Simulation summary

orthorhombic HgCd₃S₂Te₂ in Pmm2, no. 25 | PET-MAD-S 1.6 (machine-learned potential) | Hill-averaged shear modulus G_H 14.31 GPa | aggregate Young's modulus Y (VRH) 38.95 GPa | polycrystalline Poisson's ratio ν (Hill average) 0.361 | longitudinal wave speed c_L in a polycrystal 3.337 km/s | transverse wave speed c_T in a polycrystalline solid 1.556 km/s | Debye characteristic temperature from elastic data 167.7 K
Hf3SSe3Te2 in Cm | DFT-LDA | density of states N(E) averaged over approximately E_F ± 0.2 eV 0.099 states/eV per atom